Q: What does r2SCAN+U give for Ba2NiO6U (Fm-3m) (remark: the magnetic order is undecided)?
A: The magnetic moment is 0.20 μB per atom.

Q: What does r2SCAN+rVV10 give for H4O11U3 (P1)?
A: The density is 6.56 g/cm³, the energy above competing phases is 62 meV/atom and the cohesive energy is 5.72 eV/atom.

Q: What does DFT-r2SCAN give for MnVO3 (Cc)?
A: The largest atomic moment is 3.35 μB, the magnetisation is 0.00 T and the lead of parallel spins over the best other order is -14 meV per magnetic atom.

Experiment gives CrF3 (R-3c) a formation enthalpy of -1113.9 kJ/mol (298 K).
Task: estimate the r2SCAN+U result for CrF3 (Fddd).
Answer: formation energy -2.98 eV per atom

Experimentally, CaAlSiN3 (Cmc21) has a density of 3.26 g/cm³ (Eu2+-activated phosphor).
Task: estimate the DFT-r2SCAN result for CASN (Pc).
Answer: density 3.24 g/cm³, energy above competing phases 57 meV/atom and cohesive energy 5.59 eV/atom

Task: estimate the DFT-r2SCAN result for Ba2CdO2S (P6_3mc).
Answer: share of O p in the valence edge 82 %

Task: estimate the r2SCAN+rVV10 result for CsPS3 (Cc).
Answer: calculated least direct gap 2.94 eV

Q: What does DFT-PBE give for OsTa (P4/mmm)?
A: The density is 18.96 g/cm³, the cohesive energy is 8.52 eV/atom and the states at Fermi level is 0.87 per eV per atom.

Task: estimate the r2SCAN+rVV10 result for lead chloride iodide (P-62m).
Answer: formation energy -1.08 eV per atom

Q: What does DFT-r2SCAN give for Sc3Ti2Ir3 (P63/mcm)?
A: The magnetic moment is 0.09 μB per atom.

Q: What does DD-RSH-CAM with spin-orbit coupling give for AsNaS2 (P2_1/c)?
A: The calculated excess of the least direct gap over the band gap by DD-RSH-CAM is 0.00 eV.

Q: What does DFT-PBE give for B2 AlPd (no spin)?
A: The bulk modulus is 155 GPa.

Task: estimate the DFT-PBEsol result for LaRh3SiZn (P-6m2).
Answer: formation energy -0.81 eV per atom

Task: estimate the r2SCAN+U result for F4MoNbO2 (C2/m).
Answer: volume 16.2 Å³ per atom

Task: estimate the DFT-r2SCAN result for AuGd (Immm).
Answer: bulk modulus 86 GPa

Q: What does DFT-r2SCAN give for CdMnS2 (Pna2_1)?
A: The magnetic moment is 0.00 μB per atom.

Q: What does DFT-PBE give for LuMn2Ge2 (I4/mmm)?
A: The density is 8.74 g/cm³, the energy above competing phases is -16 meV/atom, the cohesive energy is 4.31 eV/atom and the states at Fermi level is 0.51 per eV per atom.

Q: What does DFT-r2SCAN give for CaCo2KN2 (P-4m2)?
A: The formation energy is -0.33 eV per atom.

Q: What does DFT-r2SCAN give for BaSr2SnS4 (P4/mmm)?
A: The volume is 28.4 Å³ per atom.

Task: estimate the r2SCAN+U result for Fe2ScVO6 (R3).
Answer: largest atomic moment 3.98 μB and magnetisation 1.32 T

As measured, KI (B1, Fm-3m) has a density of 3.13 g/cm³. As measured, KI (Fm-3m) has a cohesive energy of 125.1 kcal/mol.
Task: estimate the r2SCAN+rVV10 result for KI (P63/mmc).
Answer: density 2.56 g/cm³ and cohesive energy 2.79 eV/atom

Task: estimate the r2SCAN+rVV10 result for LaThSb (P4/nmm).
Answer: shear modulus 30.2 GPa and Young's modulus 78.2 GPa

Task: estimate the DFT-r2SCAN result for ClEuMoO4 (P-1).
Answer: volume 18.2 Å³ per atom

Q: What does DFT-PBE give for Cl6LiLuRb2 (Fm-3m)?
A: The formation energy is -2.12 eV per atom.

Task: estimate the DFT-r2SCAN result for LuHfCo6B4 (P6/mmm).
Answer: shear modulus 152.4 GPa and Young's modulus 379 GPa

Task: estimate the r2SCAN+rVV10 result for As2In2Sr (P6_3/mmc).
Answer: shear modulus 33 GPa and Young's modulus 82 GPa

Task: estimate the HSE06, on r2SCAN+rVV10's cells result for Au2GeSe4Sr (I222).
Answer: HSE06 gap's slope with pressure -226.2 meV per GPa

Task: estimate the DFT-r2SCAN result for Hg7F13 (I4/mmm).
Answer: density 9.36 g/cm³, energy above competing phases 72 meV/atom, cohesive energy 2.25 eV/atom and states at Fermi level 0.06 per eV per atom

Q: What does r2SCAN+rVV10 give for BaBeGeNi2 (Pnma)?
A: The formation energy is -0.30 eV per atom.

Task: estimate the r2SCAN+rVV10 result for CaEu2H6 (P-62m).
Answer: formation energy -0.70 eV per atom

Task: estimate the DFT-HSE06 result for Ba2Mn3As4 (Amm2).
Answer: calculated least direct gap 0.73 eV

Task: estimate the DFT-r2SCAN result for CrLa2MoO6 (P2_1/c).
Answer: volume 12.5 Å³ per atom